ZrTi3Si4 (space group #6) was studied in PBE, where its lattice parameter a equals 5.099 angstrom, its cell parameter along the b axis equals 3.689 angstrom, its c-axis lattice parameter equals 6.675 angstrom, its theoretical density equals 4.592 g cm⁻³, its mean nearest-neighbour (NN) spacing equals 2.520 angstrom and its conventional unit-cell parameter β equals 90.59 deg.